Formula; Symmetry; Theory; Work function [eV]
Zr9O2N4(10-13) slab; P-3c1; PBEsol; 2.91
Ga3IrMg2(10-12) slab; P63/mmc; r2SCAN; 3.81
MoSi2-type CuHf2(107) slab; I4/mmm; r2SCAN; 3.89
BiNd2(110) slab; I4/mmm; r2SCAN+rVV10; 3.26
Y2Si(021) slab; Cmcm; r2SCAN; 2.86
Hf3Si2(111) slab; P4/mbm; PBEsol; 4.23
InY3(10-11) slab; P63/mmc; r2SCAN; 3.09
Zr3S(130) slab; P42/n; r2SCAN+rVV10; 3.31